Computed values

YGaN2 in P-4m2 by DFT-PBE -> hole mass (harmonic mean over directions) 1.462 m_e, shear modulus (Hill average) 35.33 GPa, Young's modulus (Hill average) 96.90 GPa, elastic constant C11 209.6 GPa, elastic constant C12 60.07 GPa
MgZnO2 in I-42d by DFT-PBEsol -> hole mass (harmonic mean over directions) 0.974 m_e
2H-aluminum nitride, +3% uniaxial strain along [11-20] by PBE+D3(BJ) -> hole mass (harmonic mean over directions) 0.657 m_e
Al2GaP2As in P3m1 by DFT (LDA) -> hole mass (harmonic mean over directions) 0.266 m_e
AlBNAs in R3m by mBJ -> hole mass (harmonic mean over directions) 0.326 m_e
AlB2N3 in I-4m2, +0.5% biaxial strain in the (100) plane by PBEsol+D3(BJ) (remark: doubtful) -> hole mass (harmonic mean over directions) 0.798 m_e
NaCl-type barium sulfide by DFT-PBEsol -> hole mass (harmonic mean over directions) 0.529 m_e, shear modulus (Hill average) 26.51 GPa, Young's modulus (Hill average) 66.83 GPa, elastic constant C11 105.9 GPa, elastic constant C12 16.88 GPa
NbNaS2 in P6_3/mmc, -0.5% uniaxial strain along [0001] by optB88-vdW -> hole mass (harmonic mean over directions) 0.647 m_e
3C-silicon carbide in F-43m, +1% biaxial strain in the (110) plane by DFT-PBE -> hole mass (harmonic mean over directions) 0.489 m_e, energy relative to the unstrained cell 2.993 meV/atom, mean in-plane stress, positive in tension 5.281 GPa [experiment: unstrained SiC (3C, F-43m): hole mass = 0.45 m_e]
O3-type sodium cobalt oxide by DFT (LDA) -> hole mass (harmonic mean over directions) 4.821 m_e
rock-salt calcium oxide, at 8 GPa by DFT (LDA) -> hole mass (harmonic mean over directions) 0.779 m_e, shear modulus (Hill average) 99.18 GPa, Young's modulus (Hill average) 247.7 GPa, elastic constant C11 342.4 GPa, elastic constant C12 75.33 GPa [experiment: CaO (B1, Fm-3m) at ambient pressure: C11 = 226.2 GPa (single crystal, 295 K); CaO (Fm-3m) at ambient pressure: Young's modulus = 181 GPa (polycrystal, 273 K); CaO (NaCl type, Fm-3m) at ambient pressure: C12 = 59 GPa (single crystal, 298 K); CaO (rock salt, Fm-3m) at ambient pressure: shear modulus = 81.12 GPa (single crystal, 298 K, Hill average from single-crystal constants, ultrasonic pulse)]
cubic aluminum arsenide by PBE+D3 (remark: doubtful) -> hole mass (harmonic mean over directions) 0.236 m_e
zinc-blende ZnS in F-43m, -3% biaxial strain in the (001) plane by WC -> hole mass (harmonic mean over directions) 0.357 m_e [experiment: unstrained ZnS (zincblende, F-43m): hole mass = 0.59 m_e (300 K)]
K4ZnAs2 in R-3m by DFT-PBEsol (remark: doubtful) -> hole mass (harmonic mean over directions) 2.119 m_e
cesium calcium hydride (CsCaH3) in Pm-3m by DFT-PBEsol (remark: doubtful) -> hole mass (harmonic mean over directions) 0.784 m_e
stishovite (silica), at 4 GPa by DFT-PBEsol -> hole mass (harmonic mean over directions) 1.212 m_e, shear modulus (Hill average) 215.4 GPa, Young's modulus (Hill average) 525.5 GPa, elastic constant C11 443.8 GPa, elastic constant C12 225.2 GPa [experiment: SiO2 (stishovite (rutile structure), P42/mnm) at ambient pressure: C11 = 453 GPa (298 K), C12 = 211 GPa (298 K); SiO2 (stishovite, P42/mnm) at ambient pressure: shear modulus = 220 GPa, Young's modulus = 536.2 GPa]